At the PBEsol (partly with r2SCAN force constants) + T-matrix and Boltzmann transport level, a H-on-N substitution in β-Si3N4 (H_N on the 2c site (3-fold axis), q = -2, relaxed to H_i beside V_N, phonon–carrier scattering neglected, 1e20 cm^-3, directional average) (remark: the same calculation in r2SCAN missed its lab check on dopants that give free carriers; the defect's scattering is probably a little low; this method makes the pure crystal's conductivity far too high; rough, as an atom is too loosely held to be harmonic) shows a 300 K thermal resistivity rise due to defects of 6.7 m K/kW.